Computed values

* NiCoMnSe3, Cl on the Se site (next to 2 Mn and 3 Ni) in a sheet, substitution level 1/18: PBEsol (remark: doubtful) WF 4.81 eV
* Ti3WC4 (I4/mmm, no. 139), (100) surface plane, 6.4 Å thin film: r2SCAN WF 3.75 eV
* W5V4 (I4/mmm, no. 139), (110) surface plane, 13.0 Å thin film: r2SCAN WF 4.89 eV
* Rh2BaSi2 (P21/c, no. 14), (010) surface plane, 10.0 Å thin film: r2SCAN WF 3.36 eV
* Sn2TaSe6, neutral vacant Se site (next to 3 Sn) in a sheet, supercell size: 27 atoms: PBEsol WF 5.21 eV
* In2TaTi (P4/mmm, no. 123), (110) surface plane, 6.2 Å thin film: r2SCAN WF 4.21 eV
* Co2FeB, (010)-oriented slab, roughly 10 Å in thickness, outermost Co sites occupied by Ni: HSE06 (remark: doubtful) WF 3.83 eV
* Ga3Rh4Sc (R-3m, no. 166), (10-10) surface plane, 6.2 Å thin film: PBEsol WF 4.27 eV